First-principles data

Within rev-vdW-DF2//r2SCAN+rVV10, the reaction 1/2 N2(g) → N(surface) on initially bare Ru(10-10), after adsorbing 6.5 N per nm² (0.92 nm² cell) (remark: r2SCAN+rVV10 missed its lab check; r2SCAN+rVV10's magnetism here may be an artefact) is found to have a mean reaction energy (from zero up to this coverage) of -0.68 eV and a mean reaction energy (from 4.4 per nm² up to this coverage) of -0.46 eV.

Within HSE06 on r2SCAN geometries, an O atom (bonded to 3 In at 2.05 to 2.15 Å) in a-InGaO (In:Ga = 1:2) (undefected host, quenched structure no. 8) (remark: such values missed their lab check; a learned potential made the glass) is found to have a quadrupole coupling C_Q of ¹⁷O of 6.21 MHz.

Within DD-PBE0 on HSE06 geometries, a nearest-neighbor Fe$_\text{Ga}$–Mg$_\text{Ga}$ pair in GaN (gallium(III) nitride) (charge -1, spin 5/2, about Cs symmetry, nucleus: Ga with 4 N at 1.91 to 1.96 Å, 3.16 Å from the atom with the most spin, mean of 2 alike) (remark: the isotropic part lacks core polarization) is found to have an isotropic ⁶⁹Ga hyperfine coupling a of 9.43 MHz and an axial ⁶⁹Ga hyperfine coupling b (A∥ = a + 2b) of 1.43 MHz.

vanadium at the coincidence boundary joining the (110) planes of molybdenum and body-centred cubic tantalum (one impurity atom per 0.63 nm², near-coincidence match of 9:8 surface cells, in-plane rotation 19.5°, misfit accommodated by straining the tantalum 1.1% and 1.1%) was studied in r2SCAN (remark: not checked against measurements; an idealized interface, with no sites tried inside the Ta; an atom of the conductor has entered the other material), where its segregation energy from a substitutional site in bulk Mo (negative if bound) (most stable site) equals 0.06 eV.

A Ta$_\text{i}$ center in alpha-aluminium oxide (N↑ − N↓ equivalent to 2 μB at q = +1 and 1 μB at q = 0) was studied in DD-r2SCAN (remark: from an extrapolated curve; such barriers missed their lab check, and real ones can be far lower), where its classical capture barrier from the configuration-coordinate curves (electron capture at charge +1) equals 0.14 eV.

AlH(CH$_3$) on Al/Co-terminated CoAl(110) with 6.6 preadsorbed Cl atoms/nm² (slab cell with a surface area of 0.91 nm²) was studied in rev-vdW-DF2 (remark: a bond is so stretched that an adsorbate may be little more than its pieces; an adsorbed state may be short-lived), where its shortest bond from adsorbate Al to surface Co equals 2.43 Å, its shortest bond from adsorbate Al to surface Al equals 2.97 Å, its shortest bond from adsorbate H to surface Co equals 1.53 Å, its Al-C bond length within the adsorbate equals 1.96 Å and its C-H bond length within the adsorbate equals 1.10 Å.

the reaction Rh(EtCp)(chd)* + H* → Rh(chd)* + EtCpH* on Rh(211) precovered with 11.2 H per nm² (1.78 nm² cell, EtCpH: 1-ethylcyclopentadiene, chd: 1,3-cyclohexadiene) was studied in harmonic transition-state theory on optB88-vdW//rev-vdW-DF2 (remark: the same calculation in rev-vdW-DF2 missed its lab check on clean surfaces' barriers; an earlier saddle may be higher; may be too fast, as any rise to the separated fragments isn't counted), where its log10 of the forward rate constant in s⁻¹ (200 °C, per site at unit coverages) equals 7.2, its log10 of the forward rate constant in s⁻¹ (300 °C, per site at unit coverages) equals 8.4 and its log10 of the forward rate constant in s⁻¹ (400 °C, per site at unit coverages) equals 9.3.

Within PW6B95-D3(BJ)//ωB97X-D3(BJ), the product complex of the gas-phase ligand exchange Cu(acac)2 + Si2H6 → CuH(acac) + CH3C(O)CHC(CH3)OSiH2SiH3 (doublet; acac: acetylacetonate) (remark: not checked against measurements) is found to have an enthalpy at 298 K relative to the separated reactants of 54.9 kJ/mol.

Within r2SCAN+rVV10//rev-vdW-DF2, atomic N adsorbed on Al/Ni-terminated NiAl(110) precovered with 7.5 Al(CH3) per nm² (0.94 nm² cell) (remark: the same calculation in rev-vdW-DF2 missed its lab check on clean surfaces) is found to have a formation energy (against NH3(g) and H2(g)) of 1.24 eV and a change in adsorption energy from the clean surface (positive if weaker) of 0.80 eV.

Within r2SCAN, an O atom (bonded to 2 In and 1 Ga; 2.89 Å from the defect) at interstitial H (charge -1; as H on metal; nearest metals Ga at 1.7 Å, Ga at 2.0 Å, In at 3.1 Å, In at 3.1 Å and In at 3.3 Å) in a-InGaO (In:Ga = 1:1) (remark: such values missed their lab check; a learned potential made the glass; usually not the lowest form at this charge) is found to have a quadrupole coupling C_Q of ¹⁷O of 4.78 MHz and a field-gradient asymmetry η of 0.64.

A surface Mg atom (bonded to 5 O, and to Al of the adsorbate; 0.1 Å below the adsorbate-free surface's top heavy atom; one of 2 alike) beside the adsorbed product of the step AlMe3 → AlMe2* + Me* on pristine MgO(100) (surface concentration Γ = 0.71 nm⁻²) was studied in r2SCAN ΔSCF on r2SCAN+rVV10 geometries (remark: its lab check passed, but had no case like this; its calibration, in a metal, may not carry over; the product may have lower forms), where its core-level Mg 2p3/2 binding energy (from the vacuum level of the adsorbate-free surface, calibrated to one measured line) equals 53.59 eV.

Within HSE06, an N vacancy close to the Si$_3$N$_4$/Al$_{0.25}$Ga$_{0.75}$N interface for the two polar orientations of Al$_{0.25}$Ga$_{0.75}$N (cation-polar (0001) Al$_{0.25}$Ga$_{0.75}$N/Si$_3$N$_4$ interface #1, site 3.9 Å into Al$_{0.25}$Ga$_{0.75}$N) (remark: one site in one model; a metastable level; this method missed its lab check) is found to have a transition level above valence band of Al0.25Ga0.75N (+3/+2) of 0.69 eV and a transition level above valence band of Al0.25Ga0.75N (+2/+1) of 0.59 eV.

The band of the rock of CH3 bonded to N (mixed with the antisymmetric N-C stretch of CH3 bonded to N; the 3rd highest in wavenumber of 3 such; one mode per cell) at the reacting site after the step SiMe3(NMe2) → SiMe3* + NMe2* on bare beta-Si$_3$N$_4$ (0001) (1.5 nm² per periodic cell) was studied in r2SCAN+rVV10 (remark: not checked against measurements; the product may have lower forms), where its infrared intensity (per cell, field normal to the surface) equals 0.0 km/mol.

Within r2SCAN, Mn_Ni at the NiAl(110)//Ru(0001) CSL interface (one impurity atom per 0.93 nm², near-coincidence match of 8:15 surface cells, in-plane rotation 30°, misfit accommodated by straining the ruthenium -0.2% and -2.2%) (remark: not checked against measurements; an idealized interface, with no sites tried inside the Ru; the conductor would break within itself first) is found to have a free-surface segregation energy from a substitutional site in bulk NiAl (negative if bound) (solute on the Ru fracture surface) of -0.17 eV.

Within HISS + one-dimensional multiphonon theory with HSE06 coupling, a Sb$_\text{Y}$ center in cubic yttrium(III) oxide (Ia$\bar{3}$, No. 206) (Y site surrounded by 6 O atoms averaging 2.28 Å away, m$_{tot}$(q = -1) = 1 μB, m$_{tot}$(q = -2) = 0 μB) (remark: one charge is never the lowest (negative U); such values missed their lab check badly, and real capture can be far faster) is found to have a direct multiphonon capture cross-section at 300 K (electron capture at charge -1) of 1.2e-17 cm².

An O atom (bonded to 3 Zn; 3.31 Å from the defect) at an O vacancy with one H 3.6 Å away (charge -1; as H on metal; the missing O was bonded to 1 In, 2 Ga and 1 Zn; the metals nearest to the vacant site are Ga at 1.3 Å, In at 1.7 Å, Zn at 2.7 Å, Ga at 3.1 Å and Zn at 3.3 Å) in amorphous phase of In-Ga-Zn-O with 2:1:3 cation stoichiometry was studied in LAK on r2SCAN geometries (remark: such values missed their lab check; a learned potential made the glass; metals trap two of the electrons, and in HSE06 such forms are almost never as stable as charge +1; the sign means little, as η is near 1), where its quadrupole coupling C_Q of ¹⁷O equals 2.09 MHz.